Q: What does revPBE+D3(BJ) give for the (100) surface of Si3C2Ge in I-4m2 (6.5 Å film)?
A: The E_vac − EF is 4.36 eV.

Q: What does PBE give for a (100)-oriented orthorhombic Ag2PdSn surface in No. 59 (film thickness 4.6 Å)?
A: The E_vac − EF is 4.29 eV.

Task: estimate the PBEsol result for a (10-10)-oriented rhombohedral Ti3Nb3Bi2 surface in No. 155 (film thickness 6.5 Å).
Answer: E_vac − EF 3.72 eV

Task: estimate the PBEsol result for a (100) slab of monoclinic HfTa4C5 (tetratantalum hafnium pentacarbide) in No. 12 (film thickness 4.6 Å).
Answer: E_vac − EF 4.52 eV